Task: estimate the GW (G₀W₀@PBE) result for MgCdZnO3 (space group Imm2).
Answer: calculated band gap 1.7 eV